Formula	Symmetry	Method	Density of states at the Fermi level [per eV per atom]
Sc3MgPd4	R-3m	r²SCAN	0.58